DFT results

## Al3Ni in Pm-3m, (111) surface, 6.7 Å film
DFT (PBEsol) results
density of states within about 0.2 eV of the Fermi level: 0.475 states/eV per atom

## NbWS4 in Cm
optB86b-vdW results
density of states within about 0.2 eV of the Fermi level: 0.455 states/eV per atom

## TiAu4 in I4/m, (110) surface, 4.6 Å film
WC results
density of states within about 0.2 eV of the Fermi level: 0.861 states/eV per atom

## Al in Fm-3m, (110) surface, 5.6 Å film
DFT (PBE) results
density of states within about 0.2 eV of the Fermi level: 0.439 states/eV per atom

## ε-Ag3Sn in Pmmn
DFT (PBEsol) results
density of states within about 0.2 eV of the Fermi level: 0.261 states/eV per atom

## scandium monoselenide, (001) thin film, thickness: approx. 8 Å
DFT (PBEsol) results
density of states within about 0.2 eV of the Fermi level: 0.530 states/eV per atom

## TaNbC2 in P4/mmm, (110) surface, 8.9 Å film
DFT (PBE) results
remark: doubtful
density of states within about 0.2 eV of the Fermi level: 0.422 states/eV per atom

## cobalt aluminide in R-3m
DFT (PBEsol) results
density of states within about 0.2 eV of the Fermi level: 0.921 states/eV per atom
mean Fermi velocity: 3.368 10⁵ m/s
spin polarisation near the Fermi level: -28.74 %
largest spin moment on one atom: 0.657 μB